Within r²SCAN, monoclinic TaV3Ga4 (Cm, monoclinic) is found to have a mean distance from Ta to its 11 nearest neighbours of 2.745 Å and a mean distance from V to its 11 nearest neighbours of 2.728 Å.